First-principles data

When CdSiN2 [I-42d] (+2.4% biaxial strain in the (001) plane) is calculated with BLYP, the calculated minimum direct band gap is 2.329 eV.